Simulation summary

Compound & Symmetry & Theory & Lattice constant a [Å] \\
\hline
cubic Co$_{4}$GdP$_{12}$ & Im$\bar{3}$ & PBE+U & 7.802 \\